First-principles data

| Compound | Symmetry | Functional | nb(589 nm) | Refractive index at 589 nm at 26° to the c axis | Refractive index n at 26° from [100] (λ = 589 nm) |
|---|---|---|---|---|---|
| InTiVCl6 | C2/c | r²SCAN+U+rVV10 shifted to the HSE06 gap | 2.05 | 2.11 | 2.22 |